Q: What does r²SCAN give for the recoil ejection of Mo from the surface of monolayer of MoS2, then modified (S replaced by 2 O: 5.7 per nm²) (surface-normal outward recoil, Mo with 3 Mo-S / 3 Mo-O bonds to the surface, 3.67 Å below the topmost atom, lateral cell 1.40 nm², 0 K) (remark: on a coarse k-mesh that may miss the band edges)?
A: The calculated band gap of the slab (before the kick) is 1.00 eV.